MgO:Be (rock salt, 4 Be_Mg in 16 f.u.), one quasi-random cell, (001) film clamped to the lattice of TiN, space group P1, pseudocubic axes a ≤ b, single domain at 0 K and fixed strain
functional: r2SCAN+rVV10 with PBEsol's Born charges and ε∞
remark: this method missed its lab check; r2SCAN+rVV10 misses the rise in permittivity seen in real (Be,Mg)O films
lowest principal static dielectric constant: 8.61
intermediate principal static dielectric constant: 9.99
max. principal static k-value: 11.4

anatase TiO2, (112) film at +3% biaxial strain, space group C2/c, the ideal anatase cell's axes a ≤ b, single domain at 0 K and fixed strain
functional: PBEsol
remark: the same calculation in r2SCAN+rVV10 missed its lab check
lowest principal static dielectric constant: 31.1
intermediate principal static dielectric constant: 70.3
max. principal static k-value: 84.1

SrTiO3 perovskite, (110) film clamped to the lattice of SrIrO3, space group Cc, pseudocubic axes a ≤ b, single domain at 0 K and fixed strain
functional: LDA
remark: the same calculation in r2SCAN+rVV10 missed its lab check; a very soft mode makes the permittivity uncertain normal to the film; the cell is polar, so this may be a frozen ferroelectric's response; omits the quantum motion that keeps real SrTiO3 non-polar
lowest principal static dielectric constant: 293
intermediate principal static dielectric constant: 437
max. principal static k-value: 830

rutile TiO2 with 2 Ti replaced by Al and 1 oxygen vacancy in a supercell of 16 formula units, lowest arrangement found, (101) film at 0% biaxial strain, space group Cm, the ideal rutile cell's axes, single domain at 0 K and fixed strain
functional: PBEsol
remark: the same calculation in r2SCAN+rVV10 missed its lab check; functionals give different space groups; for one orientation of the dopants; the cell is polar, so this may be a frozen ferroelectric's response; undoped rutile TiO2 comes out much too soft
lowest principal static dielectric constant: 71.2
intermediate principal static dielectric constant: 153
max. principal static k-value: 290

silicon-alloyed rutile TiO2 containing 4 Si in place of Ti per 8 formula units, one stress-free SQS cell, Cm symmetry, axes of ideal rutile with a ≤ b, monodomain, T = 0 K, fixed strain
functional: PBEsol
remark: the same calculation in r2SCAN+rVV10 missed its lab check; the cell is polar, so this may be a frozen ferroelectric's response; undoped rutile TiO2 comes out much too soft
lowest principal static dielectric constant: 28.2
intermediate principal static dielectric constant: 32.7
max. principal static k-value: 44.6

rock-salt MgO with 1 Be for Mg in 16 formula units, (111) film at -2% biaxial strain, space group Cm, pseudocubic axes a ≤ b ≤ c, single domain at 0 K and fixed strain
functional: PBEsol
remark: the same calculation in r2SCAN+rVV10 missed its lab check; r2SCAN+rVV10 misses the rise in permittivity seen in real (Be,Mg)O films
lowest principal static dielectric constant: 9.50
intermediate principal static dielectric constant: 9.67
max. principal static k-value: 10.6

SrTiO3 perovskite with 2 H_i and 1 V_Sr per 4 f.u., most stable configuration found, fully relaxed cell, monoclinic Cm, pseudocubic a ≤ b ≤ c, monodomain, constant strain, T = 0 K
functional: PBEsol
remark: the same calculation in r2SCAN+rVV10 missed its lab check; functionals disagree over twofold along one direction; the cell is polar, so this may be a frozen ferroelectric's response; omits the quantum motion that keeps real SrTiO3 non-polar
lowest principal static dielectric constant: 29.4
intermediate principal static dielectric constant: 33.5
max. principal static k-value: 92.1

perovskite CaTiO3 with 5 Zr for Ti in 8 formula units, one quasi-random cell, stress-free, space group P1, pseudocubic axes a ≤ b ≤ c, single domain at 0 K and fixed strain
functional: PBEsol
remark: the same calculation in r2SCAN+rVV10 missed its lab check; the cell is polar, so this may be a frozen ferroelectric's response; r2SCAN+rVV10 overestimates undoped CaTiO3's permittivity
lowest principal static dielectric constant: 36.2
intermediate principal static dielectric constant: 48.5
max. principal static k-value: 58.4